Relaxed structures from a DFT study of a free-standing 1.04 nm thick (111) film of AuAl2 (Fm-3m); 9 atomic layers, both faces Al-terminated and cut 0.87 Å above the next Au layer

They can include metastable forms, forms that only their symmetry keeps from distorting, and reference structures, such as a clean host or a free molecule. Many lattices were held, and may come from another functional.

A film (6 Al and 3 Au atoms), relaxed in PBEsol:
9
Lattice="4.2457 0 0 2.1228 3.6769 0 0 0 23.7" pbc="T T F"
Al 2.123 1.226 7.664
Au 0 0 8.38
Al 4.246 2.451 9.233
Al 0 0 10.978
Au 4.246 2.451 11.85
Al 2.123 1.226 12.722
Al 4.246 2.451 14.467
Au 2.123 1.226 15.32
Al 0 0 16.036

A film (6 Al and 3 Au atoms), relaxed in r2SCAN:
9
Lattice="4.2457 0 0 2.1228 3.6769 0 0 0 23.7" pbc="T T F"
Al 2.123 1.226 7.761
Au 0 0 8.422
Al 4.246 2.451 9.222
Al 0 0 11.015
Au 4.246 2.451 11.85
Al 2.123 1.226 12.685
Al 4.246 2.451 14.478
Au 2.123 1.226 15.278
Al 0 0 15.939
